Simulation summary

Formula & Case & Functional & Remark & Transition-state distance of the cleaved C-C bond [Å] & TS imaginary frequency (lower bound) [cm⁻¹] \\
\hline
clean Pt(111) & reaction C4H7O* → C3H7* + CO* at a full inhibitor layer of butanal (bound by butanal → C4H7O* + ½ H2; 5.4 per nm²), surface cell area 1.67 nm² & r2SCAN+rVV10 & the reference surface relaxed to a lower form & 2.02 & 649 \\